Simulation summary

| formula | symmetry | functional | result |
|---|---|---|---|
| Sr2Pd3Ag | R-3m | r2SCAN | Pd 4d PDOS per atom integrated over occupied states 9.6; occupied Pd 4d band centre relative to E_F -2.59 eV; Ag 4d PDOS per atom integrated over occupied states 9.8; occupied Ag 4d band centre relative to E_F -5.07 eV |
| Ti4SnN2Se | P-6m2 | r2SCAN | N 2p PDOS per atom integrated over occupied states 4.2; occupied N 2p band centre relative to E_F -5.59 eV; Se 4p PDOS per atom integrated over occupied states 4.5; occupied Se 4p band centre relative to E_F -4.98 eV |
| PaSn4S7 | Cm | r2SCAN+rVV10 | S 3p PDOS per atom integrated over occupied states 4.5; occupied S 3p band centre relative to E_F -3.48 eV |
| La3Cu4Al4 | I-43m | r2SCAN | La 5d PDOS per atom integrated over occupied states 2.3; occupied La 5d band centre relative to E_F -1.81 eV; La 4f PDOS per atom integrated over occupied states 0.1; occupied La 4f band centre relative to E_F -1.55 eV; Cu 3d PDOS per atom integrated over occupied states 9.7; occupied Cu 3d band centre relative to E_F -3.30 eV |